crystal; space group; functional; remark; result
BiMg2O2(PO4); Pnma; r2SCAN; -; distance to the next valence band 0.00 eV
Ti2Co3Ni; R-3m; r2SCAN; -; "interband ε2 (3 eV) 24; interband ε2 (5 eV) 8.5"
Y4Pd12Al; Im-3m; r2SCAN; -; "interband ε2 (3 eV) 14; interband ε2 (5 eV) 7.2"
Na3AmCl6; R3; HSE06; -; computed least direct gap 3.12 eV
Ni2RhTe6; P-31m; r2SCAN+rVV10; -; "reflectance (450 nm) 58 %; reflectance (550 nm) 60 %; reflectance (633 nm) 61 %; reflectance (650 nm) 61 %"
C14H26MgO20S2; P-1; r2SCAN+rVV10; -; volume 9 Å³/atom
K3Cd2PtO6; C2/m; r2SCAN; -; "nearest neighbours (Pt–O) 2.02 Å; nearest neighbours (Cd–O) 2.33 Å; nearest neighbours (K–O) 2.61 Å"
ZrIn; I41/amd; r2SCAN; -; "states at the Fermi level per eV per atom of its element (Zr 4d) 0.61; states at the Fermi level per eV per atom of its element (In 5s) 0.012; states at the Fermi level per eV per atom of its element (In 5p) 0.14"
Sr2InMoO6; P21/c; r2SCAN+U; -; "mean Bader basin volume (Sr) 16.1 Å³; mean Bader basin volume (In) 11.2 Å³; mean Bader basin volume (Mo) 9.2 Å³; mean Bader basin volume (O) 13.4 Å³"
BaCdSb2; I4/mmm; r2SCAN+rVV10; -; "electrons per atom (filled shells, Sb 5p) 4.2; band centre from the Fermi level (filled shells, Sb 5p) -2.14 eV"
ZnTi2(PO4)3; R-3c; r2SCAN+U; -; "energy above hull 17 meV/atom; density 3.38 g/cm³"
TbCoSn2; P-1; r2SCAN; metallic, and in good metals electrons carry most of the heat; "bulk over shear modulus 2.42; longitudinal sound speed 3.81 km/s; transverse sound speed 1.97 km/s; mean sound speed 2.20 km/s; Debye temperature 234 K; minimum lattice thermal conductivity 0.55 W/(m K)"